When Mn8Ge(010) surface (space group No. 69) is calculated with r2SCAN meta-GGA, the specific surface energy is 1.50 J/m².